formula; space group; case; theory; remark; result
Cr3AlN (chromium aluminum nitride); Pm-3m; -; DFT (LDA); without LO-TO splitting; ω_max(Γ) 701 cm^-1
MnFeNi intermetallic; Imm2; -; DFT-PBEsol; doubtful: the average over energy may be far from the value at the Fermi level itself, and can even change the other way; density of states N(E) averaged over approximately EF ± 0.2 eV 1.475 states/eV per atom
TiC (titanium carbide); Fm-3m; in the VC lattice; optB86b-vdW; -; computed Eg 0.0 eV
PtCdPb intermetallic; P-42m; -; DFT-PBE; -; volume 24 Å3/atom
NdBi2O4Br; P4/mmm; -; DFT (LDA); -; magnetization M 0.4 μB/atom
ordered In0.25Al0.75Sb; Amm2; in the GaAl3Sb4 lattice; DFT-PBE; -; computed Eg 0.9 eV
SnCS4; C2/m; -; HSE06@PBE; -; computed Eg 1.5 eV
hexagonal LaCl3; -; -2.4% biaxial (0001) strain at constant perpendicular cell length; DFT-PBEsol; -; "strain energy 7.783 meV per atom; mean in-plane normal stress in the tension-positive convention -1.935 GPa"
PbSnO2 (lead tin oxide); P4/nmm; (001) in-plane biaxial strain of +0.8%; PBE+D3(BJ); without LO-TO splitting; ω_max(Γ) 473 cm^-1
HfTa2NbN4; P2/m; -; MACE-MPA-0 (machine-learned potential); -; "polycrystalline shear modulus in the Voigt-Reuss-Hill approximation 60.18 GPa; Young's modulus (Voigt–Reuss–Hill average) 169.9 GPa; ν (Hill average) 0.412; longitudinal wave velocity of the polycrystalline aggregate 5.586 km/s; polycrystalline transverse sound velocity 2.165 km/s; Debye temperature derived from elastic moduli 327.2 K"
GeSi2C2; Imm2; -; DFT-PBE; doubtful: it includes the strain energy of another functional's geometry; ΔHf 0.6 eV per atom
Sr2TiSnO6 (strontium titanium tin oxide); P4/mmm; -; TPSS; -; volume 13 Å3/atom